First-principles data

Mg3BeGa5 [P321, #150], slab: large by RPBE (remark: −0.51 eV on another face) => relative adsorption energy E_ad(Cl) − E_ad(OH) at the RPBE level -0.21 eV